| crystal | symmetry | case | method | remark | Seebeck coefficient (1e+18 cm⁻³ doping, 600 K) [μV K⁻¹] | Seebeck coefficient (1e+19 cm⁻³ doping, 600 K) [μV K⁻¹] | Seebeck coefficient (1e+20 cm⁻³ doping, 600 K) [μV K⁻¹] |
|---|---|---|---|---|---|---|---|
| InGa2Sb3 (indium gallium antimonide) | Cc, no. 9 | conduction-band electrons | r2SCAN+SOC | The undoped crystal's own electrons and holes change the coefficient by 10 μV/K or more up to 10¹⁸ per cm³ at 600 K and up to 10¹⁹ at 900 K, and the second set's often at heavier doping and lower temperature too. Those values hang on the gap, and on giving electrons and holes the same relaxation time. r2SCAN usually makes a gap too narrow. HSE06 gives these bands a gap of 0.40 eV | -145 | -170 | -137 |
| KMgCl3 (potassium magnesium chloride) | P4/mbm, no. 127 | conduction-band electrons | r2SCAN+SOC | - | -472 | -277 | -110 |